Computed values

transition-state theory on r2SCAN+rVV10 gives the reaction Ru(tmm)(CO)3 → Ru(tmm)(CO)2* + CO (Ru(tmm)(CO)3 = tricarbonyl(trimethylenemethane)ruthenium) at a full inhibitor layer of (dimethylamino)trimethylsilane (bound by SiMe3(NMe2) + H* → SiC3H9* + C2H7N; 2.5 per nm²), less one molecule per cell, on a-Si₂N₂O with NH₂, OH and NH surface densities of 1.7, 3.4 and 3.4 nm⁻² (cell footprint 1.18 nm², gas pressure set to 10 Pa) (remark: not checked against measurements; its edge-sharing tetrahedra may be unusually reactive; one patch of a glass that a learned potential made; the slab has a lower form; with estimated vibrations) a log10 of the net rate per site in s⁻¹, ignoring competing reactions (150 °C) of -15.9, a log10 of the net rate per site in s⁻¹, ignoring competing reactions (250 °C) of -12.9 and a log10 of the net rate per site in s⁻¹, ignoring competing reactions (350 °C) of -10.8.
PBE0-D3(BJ) predicts that gaseous TiCp2(NEtMe)2 has a shortest Ti-C distance (centre to ligand) of 2.420 Å, a longest Ti-C distance (centre to ligand) of 2.486 Å, a Ti-N distance (centre to ligand) of 1.970 Å, an intrinsic atomic orbital charge on the central Ti of 1.27 e and a Bader charge on the central Ti of 1.95 e.
LAK on r2SCAN geometries gives an O atom (bonded to 3 In and 1 Zn; 3.19 Å from the defect) at an O vacancy holding one H (charge -1; as H on metal; the missing O was bonded to 3 In and 1 Zn; nearest metals In at 1.7 Å, In at 2.1 Å, In at 2.5 Å, In at 2.7 Å and Zn at 3.7 Å) in amorphous oxide with a metal composition of In:Ga:Zn = 3:1:2 (remark: such values missed their lab check; a learned potential made the glass; it may ionize in a larger cell; metals trap two of the electrons, and in HSE06 such forms are almost never as stable as charge +1) a quadrupole coupling C_Q of ¹⁷O of 2.11 MHz.
HSE06-D3(BJ)//r2SCAN+rVV10 predicts that the reaction Bi (adatom) + Si (top layer) → Bi (top layer) + Si (adatom) (incorporation of an adatom) on clean Si(001)-(2×1) (2.36 nm² surface cell) (remark: not checked against measurements) has an incorporation energy (negative if favourable) of -0.19 eV.
r²SCAN gives an O atom (bonded to 1 In, 1 Ga and 1 Zn; 3.08 Å from the defect) at an O vacancy holding one H (charge +1; as H on metal; the missing O was bonded to 1 In and 2 Ga; nearest metals Ga at 1.9 Å, Ga at 1.9 Å, In at 2.7 Å, Zn at 3.4 Å and In at 3.5 Å) in amorphous oxide with a metal composition of In:Ga:Zn = 1:3:2 (remark: such values missed their lab check; a learned potential made the glass) a quadrupole coupling C_Q of ¹⁷O of 4.52 MHz and a field-gradient asymmetry η of 0.69.
ωB97M-V/C-PCM//B3LYP-D4 gives H₃O⁺-mediated Si–C bond hydrolysis in SiF₃–CH₃ (low-k SiCOH cluster model) in aqueous solution (4 additional explicit H₂O, etchant at 1 mol L⁻¹, alternative pathway (associative) rather than the lowest found) (remark: this method missed its lab check; probably too high, as the hydronium must stay beside the bond) a Gibbs energy barrier at 25 °C (largest rise from the reactants or any minimum reached first) of 187.2 kJ/mol.
HSE06 on r2SCAN geometries predicts that an O atom (bonded to 2 In and 1 Ga; 3.97 Å from the defect) at an O vacancy (charge 0; the missing O was bonded to 3 In and 1 Ga; nearest metals In at 1.9 Å, In at 2.0 Å, In at 2.5 Å, Ga at 2.5 Å and Ga at 2.9 Å) in amorphous InGaZnO₄ (remark: such values missed their lab check; a learned potential made the glass) has a quadrupole coupling C_Q of ¹⁷O of 5.38 MHz.
r²SCAN gives a Mo interstitial in InN (remark: the spin is unsure; a lower state may be missing; the guest may have taken a host atom's site) a unpaired electrons (charge +6) of 0.0.
rev-vdW-DF2 gives HCl* dissociation to Cl* and H* on the Si-terminated NiSi₂(111) surface (remark: not checked against measurements) a reaction energy (each species adsorbed separately) of -1.38 eV.
rev-vdW-DF2 predicts that the decomposition CH₃C(C)O* → CH₃CC* + O* over MnP-structured RhSi (011), Si termination, axes b < a < c (remark: this method missed its lab check) has an activation barrier from the adsorbed reactant of 1.56 eV.
r2SCAN+rVV10 predicts that a 4-layer stack of H-MoTe2 in AbA CaC AbA BaB stacking (sites lettered from the bottom, anions in capitals) has a spacing between the facing atomic planes of layers 1 and 2 (from the bottom) of 3.570 Å, a spacing between the facing atomic planes of layers 2 and 3 (from the bottom) of 3.565 Å and a spacing between the facing atomic planes of layers 3 and 4 (from the bottom) of 3.526 Å.
rev-vdW-DF2 gives a (211)-oriented surface of Al₃Nb (I4/mmm) (outer planes as cut: Nb/Al/Al/Al at depths of 0.0/0.4/0.8/1.3 Å, axes: 3.8 × 3.8 × 8.6 Å) (remark: not checked against measurements) a surface energy (at mid-range chemical potentials) of 2.66 J/m2, a surface energy (Al-poor limit) of 2.50 J/m2 and a surface energy (Al-rich limit) of 2.82 J/m2.
ωB97M-V/SMD//B3LYP-D4 with 12 explicit outer waters and a learned potential's vibrations predicts that the aqueous conversion of [Sr(NH3)(H2O)8]²⁺ (tricapped trigonal prismatic, singlet) to [Sr(NH3)(H2O)7]²⁺ (dodecahedral, singlet) (balanced by liquid water) (remark: not checked against measurements; unsure by about 10 kJ/mol) has a standard Gibbs energy change at 25 °C of 6.0 kJ/mol.
LDA predicts that lanthanum-doped wurtzite GaN (8.33% of cation sites) ((0001) film, -1% biaxial strain, Ga₄₄La₄N₄₈ SQS cell, homogeneous polarization switching via the h-BN-like structure) (remark: the same calculation in r2SCAN+rVV10 missed its lab check; real films switch at far lower fields) has an intrinsic coercive field from the path's steepest slope (forward) of 47.0 MV/cm and an intrinsic coercive field from the path's steepest slope (backward) of 45.2 MV/cm.
r2SCAN-D4//ωB97X-D3(BJ) gives the gas-phase ligand exchange Al(CH3CH(CH3)O)(CH3)2 + SiH3N(CH3)2 → Al(N(CH3)2)(CH3)2 + SiH3OCH(CH3)2 (remark: not checked against measurements) a reaction enthalpy at 298 K of 4.9 kJ/mol.
rev-vdW-DF2 predicts that Si in place of one Mo atom in the top plane of the Mo(100) surface (remark: this method missed its lab check on pure metals) has a substitution energy (Si taken from solid Si, Mo returned to solid Mo) of -1.65 eV and a segregation energy (from the like site 4.6 Å deep, negative if this site is favored) of -1.58 eV.
r²SCAN predicts that Zn substituting for Al at a prismatic stacking fault (PSF) on (11-20) in AlN (P6₃mc) (displacement vector 1/2[1-101], charge state -1) has a Bader charge of Zn (on the site nearest the fault plane) of 1.07 e, a distance from Zn to its nearest atom (on the site nearest the fault plane) of 1.956 Å, a Bader charge of Zn (far from the fault) of 1.10 e and a distance from Zn to its nearest atom (far from the fault) of 2.016 Å.
LAK on r2SCAN geometries gives β-Ga₂O₃:Mo (C2/m, [Mo] = 9.5×10²⁰ cm⁻³, on 2.5% of Ga sites) (charge-neutral periodic doping, site bonded to 6 oxygen atoms, cell fixed to the undoped r2SCAN lattice, no spin-orbit interaction) (remark: not checked against measurements; other states lie between the host-like edges) a calculated change in the band gap on doping (between the host-like band edges) of 0.101 eV.
r²SCAN predicts that lutetium-doped wurtzite GaN (4.17% of cation sites) (fully relaxed Ga₄₆Lu₂N₄₈ supercell, one special quasi-random structure) (remark: not checked against measurements) has a longitudinal sound speed along c at open circuit of 7.72 km/s.
rev-vdW-DF2 with HSE06 band edges predicts that Au replacing Si in 3C-CSi (F-43m) (using elemental reference phases for the atomic chemical potentials) (remark: not checked against measurements) has a formation energy with Fermi level in mid gap of 6.35 eV and a most stable charge with Fermi level in mid gap of 0.00 e.
DD-r2SCAN gives the complex formed by N replacing O and a Cu interstitial in α-Al₂O₃ (R-3c) (energetically preferred configuration in each charge state) (remark: the supercell may bias an open shell's anisotropy; not checked against measurements) a lowest principal value of the elastic dipole (positive if it expands the crystal) (charge +1, Fermi level at the valence band top) of 9.9 eV, a middle principal value of the elastic dipole (positive if it expands the crystal) (charge +1, Fermi level at the valence band top) of 14.2 eV and a highest principal value of the elastic dipole (positive if it expands the crystal) (charge +1, Fermi level at the valence band top) of 35.0 eV.
harmonic transition-state theory on optB88-vdW//rev-vdW-DF2 gives cyclo[C(CCH₂)CHCH(O)CHCH]* + O* → cyclo[C(CCH)CHCH(O)CHCH]* + OH* on Ru(10-11) (remark: the same calculation in rev-vdW-DF2 missed its lab check on barriers) a log10 of the forward rate constant in s⁻¹ (200 °C, per site at unit coverages) of -1.1, a log10 of the forward rate constant in s⁻¹ (300 °C, per site at unit coverages) of 1.3, a log10 of the forward rate constant in s⁻¹ (400 °C, per site at unit coverages) of 3.0 and a log10 of the backward rate constant in s⁻¹ (300 °C, per site at unit coverages) of 3.3.
GGA-PBEsol predicts that MoPZr (P-62m) (geometry optimized at the r²SCAN level) has a mean Fermi velocity of 2.96 ×10⁵ m/s.
r2SCAN+rVV10 predicts that one H2O molecule in organosilicate glass (SiCOH) with CH2 as a quarter of its bridges (modelled as Si32C16O48H32) (at one cell's lowest site, centred 2.26 Å from the nearest atom of the undisturbed glass, closest contact H to O 1.95 Å, at rest) (remark: the glass is a bond-switching model) has a Bader charge of the molecule of -0.02 e, a longest bond length in the molecule of 0.973 Å, a largest displacement of an atom of the glass of 0.18 Å and a strain energy of the glass of 0.04 eV.